DFT results

At the LAK on r2SCAN geometries level, an O atom (bonded to 4 Zn; 3.14 Å from the defect) at interstitial H (charge +1; as a hydroxyl; nearest metals Zn at 2.4 Å, Zn at 2.4 Å, In at 2.5 Å, Zn at 2.8 Å and In at 2.9 Å) in non-crystalline In–Ga–Zn oxide with [In]:[Ga]:[Zn] = 5:1:6 (remark: such values missed their lab check; a learned potential made the glass; the sign means little, as η is near 1) shows a C_Q(¹⁷O) of 2.15 MHz.
According to RPBE on rescaled r2SCAN geometries, a free-standing 1.5 nm diameter [0001] nanowire of Os in P63/mmc (54 atoms per repeat, 300 K, current along the wire) (remark: not checked against measurements; functionals differ widely on its moments; the k-mesh may miscount a channel) has a ballistic conductance G with a rigid -0.2 eV shift of the Fermi level of 25.4 G₀, a ballistic conductance G with a rigid -0.1 eV shift of the Fermi level of 22.2 G₀, a ballistic conductance G with a rigid +0.1 eV shift of the Fermi level of 23.8 G₀ and a ballistic conductance G with a rigid +0.2 eV shift of the Fermi level of 25.1 G₀.
At the r²SCAN level, an N dangling bond (backed by three Ga) with added F near the interface of Al2O3 on GaN(0001) (1.3 Å deep in GaN, interface 2, N-face (0001̄) GaN/Al₂O₃) (remark: one site in one model; the site was built around H, so may be tight; a lower structure may be missing; not checked against measurements) shows a binding energy (positive if bound) relative to interstitial F 5.1 Å into the GaN (Fermi level at the VBM of GaN) of 2.57 eV.
At the PBEsol ΔSCF on r2SCAN+rVV10 geometries level, an I atom (bonded to Hf, and to Hf of the surface) of intact adsorbed HfI4 on amorphous HfO₂ with a surface OH density of 6.7 nm⁻² (surface coverage 0.84 nm⁻²) (remark: its lab check passed, but had no case like this; one small patch, and a learned potential made the glass) shows an EB(I 3d5/2) (adsorbate-free surface E_vac = 0, calibrated to one experimental line) of 623.59 eV.
According to ωB97M-V/C-PCM//B3LYP-D4, H₂PO₄⁻-mediated Si–O bond scission in the SiO₂ model cluster Si(OH)₂F-OSi(OH)₃ in water (3 additional explicit H₂O, etchant at 1 mol L⁻¹, associative reaction path) (remark: this method missed its lab check; the change with temperature is unreliable) has a log10 of the Eyring rate constant per bond (s⁻¹) at 80 °C and 1 M etchant of 4.5 and a log10 of the Eyring rate constant per bond (s⁻¹) at 160 °C and 1 M etchant of 5.9.
At the r²SCAN level, an O atom (bonded to 3 Ga; 2.50 Å from the defect) at an O vacancy holding one H (charge +1; as H on metal; the missing O was bonded to 3 Ga; nearest metals Ga at 1.8 Å, Ga at 2.0 Å, Ga at 2.3 Å, Ga at 3.3 Å and Zn at 3.4 Å) in amorphous GaZnO_x (Ga/Zn = 2/1) (remark: such values missed their lab check; a learned potential made the glass) shows a C_Q(¹⁷O) of 5.46 MHz and an EFG asymmetry parameter η of 0.56.
According to r²SCAN, an Oᵢ-Oᵢ pair in 4H-SiC in No. 186 (4H polytype, charge 0, Cs symmetry, local vibrational mode: the 4th highest of 4, mainly a stretch of Si-O, in a phonon gap) (remark: its lab check passed, but had no case like this) has a ¹⁶O → ¹⁸O isotope shift of the harmonic frequency (both defect O atoms substituted) of -12.9 cm⁻¹.
According to r2SCAN+rVV10, rock salt AlN with Y on 33.3% of the cation sites (stress-free, one quasi-random Al32Y16N48 cell) (remark: not checked against measurements) has a unit-cell parameter a of 4.457 Å.
At the r2SCAN+rVV10 level, tBuNH2 adsorbed on bare NiSi(010), in the setting Pnma, whose b is the shortest axis (coverage 0.89 per nm², intact) (remark: the thin slab distorts; the surface is metastable, as it has a lower form) shows a minimum N-Si distance between adsorbate N and surface Si of 1.93 Å, a largest change in C-N bond length on adsorption of 0.045 Å, a largest change in N-H bond length on adsorption of 0.013 Å and a largest change in C-H bond length on adsorption of 0.011 Å.
At the HSE06 level, N on O's site in amorphous In-Zn oxide (In:Zn = 1:1) (at an O site originally bonded to Zn at 1.86 Å, Zn at 1.88 Å, In at 2.07 Å) (remark: a learned potential made the glass; not checked against measurements, and a related check on crystals missed; a single hole may be bound too weakly; one site in one model) shows a (+/0) donor level below the conduction band of 0.81 eV, a (0/-) acceptor level below the conduction band of 0.15 eV, a (+/0) donor level above the valence band of 1.07 eV and a (0/-) acceptor level above the valence band of 1.74 eV.
At the PBE0-D3(BJ)//ωB97X-D3(BJ) level, the gas-phase dissociative electron attachment e⁻ + WF6(SMe2) → WF6⁻ + Me2S (remark: not checked against measurements) shows a thermochemical threshold Eth(0 K) of -2.80 eV.
According to B3LYP-D4/C-PCM, the aqueous cleavage of the Si-O bond of Si(OH)2-O in the ring Si(OH)2O(Si(OH)2O) (a cluster model of strained SiO2) by HF2⁻ (3 additional explicit H₂O, etchant at 1 mol L⁻¹, associative reaction path) (remark: this method missed its lab check) has a rise in G at 25 °C evaluated between the same two points as the ωB97M-V barrier of 29.0 kJ/mol.
According to rev-vdW-DF2//r2SCAN+rVV10, isopropoxodimethylaluminium adsorbed on a full inhibitor layer of acetic acid (bound by AcOH → C2H3O2* + ½ H2; 7.4 per nm²), less one molecule per cell, on bare (110) face of tungsten (supercell area of 1.48 nm²) (remark: not checked against measurements; a better pose may have been missed; the adsorbed precursor has a lower state, perhaps behind a barrier) has an energy of molecular adsorption, with negative values meaning bound of -0.37 eV.
At the ωB97M-V/C-PCM//B3LYP-D4 level, the aqueous cleavage of the Si-N bond of Si(OH)3-NHSiF3 (a cluster model of silicon nitride) by water (3 further explicit waters, in pure water, associative path) (remark: this method missed its lab check; in ωB97M-V/SMD it lies below a neighboring minimum, so is no barrier from that side) shows a free energy of TS1 with respect to the isolated reactants at 25 °C (Si–O formation with 2 H transfers) of 88.2 kJ/mol.
According to HSE06, Cd_Ge in rhombohedral GeTe (chemical potentials referenced to the elemental phases) (remark: not checked against measurements) has a formation energy with the Fermi level at midgap of -0.55 eV, a favored charge state for the Fermi level at the gap center of 0.00 e and a defect formation energy ΔHD,q (q = 0, EF = EV) of -0.55 eV.
At the PBEsol level, Lu on Si's site paired with one Si vacancy in LuSi in Cmcm (remark: the same calculation in r2SCAN missed its lab check on diffusion in compounds) shows an effective defect formation energy in the stoichiometric compound at 300 °C of 5.31 eV.
According to PBEsol ΔSCF on HSE06 geometries, an O atom (bonded to 2 Si at 1.63 to 1.64 Å with an angle of 145°; 4.1 Å from the defect's centre; 0.1 Å into the Si from the interface) at a Si dangling bond (backed by three Si) (charge +1; 1.0 Å into the Si from the interface) in a stack of Si(001) with an overlayer of HfSiO₄ (remark: atoms' shifts narrowly missed their lab check; one small model of the interface; a final state kept from drawing electrons into an empty level; includes this model's interface dipole) has an O 1s chemical shift from the average binding energy in the bulk-like region of the amorphous HfSiO₄ in the absence of the defect of -0.03 eV, an initial-state component of the O 1s binding-energy shift, referenced to the average peak position inside the pristine a-HfSiO₄ of 0.51 eV and a final-state term in ΔEB(O 1s), taking the interior mean of the defect-free amorphous HfSiO₄ as zero of -0.54 eV.
According to rev-vdW-DF2, the reaction CH2CH* → CH2C* + H* on Si-terminated ZrSi2(021) (axes c < a < b) has a C-H bond length in the transition state (breaking bond) of 1.57 Å, an imaginary frequency of the transition state (magnitude, rigid slab) of 1128 cm⁻¹, a net Bader charge of the adsorbate at the transition state of -1.37 e and a zero-point energy correction to the forward activation energy of -0.16 eV.
According to r2SCAN+rVV10, a short-circuited Ta(110)/wurtzite GaN(0001)/Ta(110) capacitor (8 cation planes thick, bcc Ta strained to fit the film, single domain, at the interface that the polarization points away from) (remark: not checked against measurements; an interface reacted) has a height of the first electrode layer above the film's outermost cations of 2.35 Å, an electrode rumpling (first atomic layer) of 0.32 Å, a Bader charge per unit area of the electrode half nearer the interface of 14.82 e/nm², an avg. Bader charge, outermost film N of -1.65 e and a maximum vertical offset Δz of the film's N from its outermost cations (positive toward the electrode) of 2.75 Å.
At the r²SCAN level, a Zn atom (bonded to 5 O; to 4 O without the defect; 3.22 Å from the defect) at an O vacancy holding one H (charge +1; as H on metal; the missing O was bonded to 2 In and 2 Zn; nearest metals In at 1.9 Å, Zn at 1.9 Å, In at 2.4 Å, Zn at 2.4 Å and Zn at 3.7 Å) in non-crystalline In–Ga–Zn oxide with [In]:[Ga]:[Zn] = 2:1:3 (remark: not checked against measurements; a learned potential made the glass; without the cell's charged background, about 0.2 eV higher per unit of positive charge; with the core hole its sign may differ) shows an initial-state Zn 1s core-level shift (CLS) from the mean Zn binding energy in the defect-free film of -0.41 eV and an initial-state Zn 1s core-level shift (CLS) from the same atom's binding energy in the pristine structure of -0.10 eV.
According to rev-vdW-DF2//r2SCAN+rVV10, the reaction SiH2Cl2(g) → SiHCl2* + H* (dissociative adsorption) at the two atoms of one dimer (bare Ge and bare Ge) on 2×1-reconstructed clean Ge(001) (surface supercell of 2.56 nm²) (remark: not checked against measurements) has an adsorption energy before reaction (negative if bound) of -0.40 eV and an E_rxn (product vs. separated reactants) of -1.32 eV.
At the r2SCAN-D4/SMD//B3LYP-D4 level, hydrolytic Si–O bond scission by water alone in aqueous Si(OH)₃-OZr(OH)₃ (a molecular model of zirconium silicate) (3 additional explicit water molecules, pure water, associative mechanism) (remark: this method missed its lab check; the change with temperature is unreliable; the metal has fewer neighbors than in many solids, so may react far more easily than its film; the metal may hold too few waters; forms with a further bridge, which can be much lower, were left out) shows a log10 of the Eyring rate constant per bond (s⁻¹) in pure water at 80 °C of 2.0 and a log10 of the Eyring rate constant per bond (s⁻¹) in pure water at 160 °C of 3.7.
At the HSE06 on r2SCAN geometries level, an O atom (bonded to 1 In and 2 Zn; 3.45 Å from the defect) at an O vacancy holding one H (charge +1; as H on metal; the missing O was bonded to 1 In and 2 Zn; nearest metals In at 1.8 Å, Zn at 2.1 Å, Zn at 2.7 Å, In at 3.6 Å and In at 3.6 Å) in amorphous InZnO_x (In/Zn = 5/1) (remark: such values missed their lab check; a learned potential made the glass) shows a C_Q(¹⁷O) of 5.74 MHz.
At the r2SCAN+rVV10 level, a tungsten adatom on gold (111) (remark: this method missed its lab check on barriers; the adatom is metastable, as it's lower once it enters or rearranges the surface) shows a hopping barrier along the easiest diffusion direction of 0.060 eV and an adatom–surface atom exchange barrier, Eex of 0.273 eV.
At the HSE06 ΔSCF on r2SCAN geometries level, a Zn atom (neighbours O at 1.89, 1.95 and 2.01 Å; H at 1.64 Å; nearest metal Zn at 3.06 Å; 1.64 Å from the defect) at interstitial H (charge -1; as H on metal; nearest metals Zn at 1.6 Å, Zn at 1.8 Å, Zn at 1.9 Å, Zn at 3.3 Å and Zn at 3.4 Å) in amorphous GaZnO_x (Ga/Zn = 1/5) (remark: not checked against measurements; a learned potential made the glass; usually not the lowest form at this charge; without the cell's charged background, about 0.2 eV higher per unit of positive charge) shows a Zn 2p core-level shift (CLS) from the mean Zn binding energy in the pristine film of -0.15 eV.
At the ωB97M(2)//PBE0-D3(BJ) level, the gas-phase reaction AlCl2(Me-amd) → AlCl(Me-amd) + Cl (Me-amd: N,N'-dimethylacetamidinato) (remark: not checked against measurements; a structure keeps a stray imaginary mode) shows a ΔH_diss(298 K) of the bond of 519.4 kJ/mol.
At the transition-state theory on HSE06-D3(BJ)//r2SCAN+rVV10 level, the reaction N-H* + SiMe3(NMe2) → N-SiMe2(NMe2)* + CH4 (first ligand exchange) on β-Si₃N₄(0001) with mixed NH₂ (6.0 per nm²) and NH (6.0 per nm²) termination (surface supercell of 1.50 nm²) (remark: r2SCAN+rVV10 missed its lab check on barriers) shows a log10 of the rate constant in s⁻¹ from the adsorbed state at 100 °C of -21.0, a log10 of the rate constant in s⁻¹ from the adsorbed state at 200 °C of -14.3, a log10 of the rate constant in s⁻¹ from the adsorbed state at 300 °C of -10.0 and a log10 of the rate constant in s⁻¹ from the adsorbed state at 400 °C of -6.9.
At the HSE06 on r2SCAN geometries level, an O atom (bonded to 1 In, 1 Ga and 1 Zn at 1.85 to 2.07 Å) in melt-quenched amorphous InGaZnO₄ (quench rate 270 K/ps) (defect-free quenched configuration #3) (remark: such values missed their lab check; a learned potential made the glass) shows a C_Q(¹⁷O) of 4.98 MHz.
According to r2SCAN-D4//ωB97X-D3(BJ), the WCl₃Br⁺ + Cl + 2e⁻ channel in electron ionization of gaseous WCl₄Br (remark: not checked against measurements) has a thermochemical threshold Eth(0 K) of 10.78 eV.
At the ωB97M-V//ωB97X-D3(BJ) level, the gas-phase DEA reaction SiHClI + e⁻ → SiClI + H⁻ (remark: not checked against measurements) shows a thermochemical threshold Eth(0 K) of 1.17 eV.
According to LAK on r2SCAN geometries, Mo-doped In₂O₃ (Ia-3, 6.25% of In sites substituted, 1.9×10²¹ cm⁻³) (periodically repeated neutral dopants, site with 6 O neighbors and point symmetry -3, r2SCAN lattice constants of the pristine host, no SOC) (remark: not checked against measurements; another form is close in energy, and other methods may prefer it; dopant states pin the Fermi level, so the carrier count is an estimate) has a proportion of the CBM wavefunction residing on Mo of 11 % and a conduction band edge spin splitting (minority minus majority) of 0.122 eV.
At the r2SCAN+rVV10 level, Hf₀.₅Zr₀.₅O₂ with vanadium on 12.5% of its cation sites and charge-compensating vacancies on 3.12% of its cation sites, in the polar orthorhombic Pca2_1 phase (fully relaxed, one Zr₁₄Hf₁₃V₄O₆₄ SQS, uniform shift-across (SA) switching path through Pbcm, O passing through the cation planes) shows an average anion displacement during polarization switching, measured against the cations of 0.870 Å and an effective charge of an anion over its travel of -2.05 e.